Gd3BiO7 (P-1)
functional: HSE
optical permittivity ε_opt: 4.32
refractive index: 2.08
birefringence Δn: 0.052
optical reflectivity at photon energies below Eg: 0.123
clamped-ion polarisability: 19.8 Å³ per formula unit